{"formula": "densified amorphous SiO2", "case": "reaction Si-O + HCl → Si-Cl + H-O of one molecule with one Si-O bond, at one 1.64 Å bond picked for a low transition state, with the attacked Si bonded to 4 O, and the leaving O to 2 Si at an angle of 133° to the bond, before the molecule comes", "xc": "r2SCAN+rVV10", "remark": "the glass is a bond-switching model", "net atomic charge on the attacked Si (Bader) [e]": 3.26, "Bader charge of the leaving oxygen [e]": -1.63}
{"formula": "amorphous SiO_x network with stoichiometry x = 1.75 (represented by Si40O70)", "case": "reaction Si-Si + HCl → Si-Cl + H-Si of one molecule with one Si-Si bond, typical 2.34 Å Si–Si bond, attacked Si bonded to 3 O and 1 Si, leaving Si to 3 O and 1 Si at angles 102°, 115°, 120° to the bond, molecule adjacent but unreacted", "xc": "r2SCAN+rVV10", "remark": "the glass is a bond-switching model", "net atomic charge on the attacked Si (Bader) [e]": 2.55, "Bader charge of the leaving silicon [e]": 2.35, "Bader charge of the molecule-derived Cl [e]": -0.31, "net Bader charge on the transferring H [e]": 0.31}
{"formula": "amorphous hydrogenated silicon carbide (a-SiC:H) containing 42 at.% hydrogen (Si40C44H60 model)", "case": "reaction Si-CH3 + CH3OH → Si-OCH3 + CH4 of one molecule with one Si-CH3 bond, one 1.86-Å bond chosen as typical, the Si under attack bonded to 4 C, the departing C to 3 H and 1 Si at 107°, 113° and 114° to that bond, in the reacted structure", "xc": "r2SCAN+rVV10", "remark": "the glass is a bond-switching model", "net atomic charge on the attacked Si (Bader) [e]": 2.89, "Bader charge of the molecule-derived O [e]": -1.41}
{"formula": "amorphous SiO2 with one OH group to six Si (modelled as Si36O75H6)", "case": "reaction Si-OH + H2S → Si-SH + H2O of one molecule with one Si-OH bond, at one 1.61 Å bond picked for a low transition state, with the attacked Si bonded to 4 O, and the leaving O to 1 H and 1 Si at an angle of 125° to the bond, with the molecule beside it, before it reacts", "xc": "r2SCAN+rVV10", "remark": "the glass is a bond-switching model", "net atomic charge on the attacked Si (Bader) [e]": 3.27, "Bader charge of the leaving oxygen [e]": -1.48, "Bader charge of the molecule-derived S [e]": 0.07, "net Bader charge on the transferring H [e]": -0.01}
{"formula": "Si4O5N2 (amorphous)", "case": "reaction Si-N + HBr → Si-Br + H-N of one molecule with one Si-N bond, with the molecule beside the bond before reaction, for one typical 1.73 Å Si–N bond, attacked Si bonded to 2 O and 2 N, leaving N to 3 Si at 123° and 125° to the bond", "xc": "r2SCAN+rVV10", "remark": "a learned potential made the glass", "net atomic charge on the attacked Si (Bader) [e]": 3.18, "Bader charge of the leaving nitrogen [e]": -2.33, "Bader charge of the molecule-derived Br [e]": -0.16, "net Bader charge on the transferring H [e]": 0.20}
{"formula": "SiOCN glass (H atomic fraction 11%, model stoichiometry Si40O40N18C10H14)", "case": "reaction Si-C + HCl → Si-Cl + H-C of one molecule with one Si-C bond, at one 2.03 Å bond picked for a low transition state, with the attacked Si bonded to 1 O, 1 N and 2 C, and the leaving C to 4 Si at angles of 99°, 115° and 116° to the bond, in the product", "xc": "r2SCAN+rVV10", "remark": "the glass is a bond-switching model", "net atomic charge on the attacked Si (Bader) [e]": 2.98, "Bader charge of the leaving carbon [e]": -2.19, "Bader charge of the molecule-derived Cl [e]": -0.73, "net Bader charge on the transferring H [e]": 0.09}
{"formula": "amorphous Hf2Si2O5N2", "case": "reaction Si-O + HCl → Si-Cl + H-O of one molecule with one Si-O bond, at one 1.67 Å bond picked as typical, with the attacked Si bonded to 2 O and 2 N, and the leaving O to 2 Si at an angle of 129° to the bond, at the transition state", "xc": "r2SCAN+rVV10", "remark": "a learned potential made the glass; other bonds change too; the highest of 2 saddles", "net atomic charge on the attacked Si (Bader) [e]": 3.07, "Bader charge of the leaving oxygen [e]": -1.54, "Bader charge of the molecule-derived Cl [e]": -0.73, "net Bader charge on the transferring H [e]": 0.65}
{"formula": "Si2N2O (amorphous)", "case": "reaction Si-N + H2S → Si-SH + H-N of one molecule with one Si-N bond, at one 1.69 Å bond picked as typical, with the attacked Si bonded to 3 N and 1 O, and the leaving N to 3 Si at angles of 121° and 139° to the bond, in the product", "xc": "r2SCAN+rVV10", "remark": "a learned potential made the glass; other bonds change too; the attacked bond doesn't fully break", "net atomic charge on the attacked Si (Bader) [e]": 3.03, "Bader charge of the leaving nitrogen [e]": -2.10, "Bader charge of the molecule-derived S [e]": -0.77, "net Bader charge on the transferring H [e]": 0.48}